HSE06 run on monoclinic RhRbF4 (C2/c, No. 15) finished: calculated minimum vertical gap between the valence and conduction bands = 3.04 eV, calculated band gap in the presence of spin-orbit coupling = 2.97 eV
r2SCAN shifted to the HSE06 gap run on orthorhombic RbClO2 (Cmcm, No. 63) finished: a-axis refractive index at 589 nm = 1.79, n_b(589 nm) = 1.59, refractive index for 589 nm light polarised parallel to the c-axis = 1.50